With DFT (r2SCAN), we obtain for Sc6Sn2As [#189] an average interband contribution to Im(ε) in the 800–2500 nm range of 23. Calculations on Ti3Cu4 [I4/mmm] with DFT (r2SCAN) yield an average interband contribution to Im(ε) in the 800–2500 nm range of 25. With DFT (r2SCAN), we obtain for Zr5Zn3 [P4/mmm] an average interband contribution to Im(ε) in the 800–2500 nm range of 33. Calculations on Ba2AuGaN [#11] with r2SCAN+rVV10 yield an average interband contribution to Im(ε) in the 800–2500 nm range of 17. Calculations on Ti2IrPt [#123] with DFT (r2SCAN) yield an average interband contribution to Im(ε) in the 800–2500 nm range of 20. With DFT (r2SCAN), we obtain for Hf2FeRu [#123] an average interband contribution to Im(ε) in the 800–2500 nm range of 30. Calculations on Ac2AgIn3 [#8] with DFT (r2SCAN) yield an average interband contribution to Im(ε) in the 800–2500 nm range of 38. With DFT (r2SCAN), we obtain for HfRh3Ga2 [#164] an average interband contribution to Im(ε) in the 800–2500 nm range of 20. With DFT (r2SCAN), we obtain for Ti3Ni4Ga [#123] an average interband contribution to Im(ε) in the 800–2500 nm range of 30. Calculations on Ti3MoGa [#63] with DFT (r2SCAN) yield an average interband contribution to Im(ε) in the 800–2500 nm range of 49. With DFT (r2SCAN), we obtain for ScZrC [#14] an average interband contribution to Im(ε) in the 800–2500 nm range of 23. Calculations on Ti2Ge [#140] with DFT (r2SCAN) yield an average interband contribution to Im(ε) in the 800–2500 nm range of 30. With DFT (r2SCAN), we obtain for BaPtGeSi2 [#107] an average interband contribution to Im(ε) in the 800–2500 nm range of 35. With DFT (r2SCAN), we obtain for Sc3Ru2PtGa3 [#189] an average interband contribution to Im(ε) in the 800–2500 nm range of 49. With DFT (r2SCAN), we obtain for YTa2Fe3 [#123] an average interband contribution to Im(ε) in the 800–2500 nm range of 40. Calculations on Ba2PdAu6Si [R-3m] with DFT (r2SCAN) yield an average interband contribution to Im(ε) in the 800–2500 nm range of 25.